With GGA-PBEsol, we obtain for VW3CN3 (P3m1) an energy of formation of -0.5 eV/atom.